DFT-r2SCAN predicts that cleavage through a sheet of Nb on Cu sites in the (111) plane of Cu (Fm-3m) (4.52 Nb per nm² or 1 per 4 primitive cells of the plane, neutral cell, cut between atomic planes 2.06 Å apart, with Nb on the relaxed surface after cleaving) has a WF (of the face with Nb) of 4.0 eV.

rev-vdW-DF2 gives adsorbed CHOH on Al-terminated RuAl(100) a smallest bond length between C of the adsorbate and Al of the surface of 1.95 Å, a smallest bond length between C of the adsorbate and Ru of the surface of 2.33 Å, a smallest bond length between O of the adsorbate and Al of the surface of 1.91 Å, an intramolecular C–H bond length of the adsorbed species of 1.11 Å, an intramolecular C–O bond length of the adsorbed species of 1.58 Å and an intramolecular O–H bond length of the adsorbed species of 0.98 Å.

r2SCAN+rVV10 gives the reaction [C2H2N3]* + MoCl5 → Cl* + [C2H2N3]MoCl4 at a full inhibitor layer of 1,2,4-triazole (bound by triazole + OH* → C2H2N3* + H2O; 3.4 per nm²), less one molecule per cell, on amorphous SiO2 film surface with an areal OH density of 4.1/nm² (1.45 nm² cell) (remark: an unconfirmed saddle; one patch of a glass that a learned potential made; the slab has a lower form) a Bader charge on the reacting Si atom in the transition state of 3.29 e, a Bader charge on the reacting Mo atom in the transition state of 2.12 e and a Bader charge on the reacting Cl atom in the transition state of -0.73 e.

r2SCAN+rVV10//rev-vdW-DF2 gives Si3H8* dissociation into SiH3SiHSiH3* and H* on the Si-terminated C49-TiSi2(021) surface (a < c < b) (remark: the same calculation in rev-vdW-DF2 missed its lab check; an adsorbate has partly split; further bonds break past the saddle; the top lies below the separated reactants or products) a forward activation barrier from the adsorbed reactant of -0.01 eV.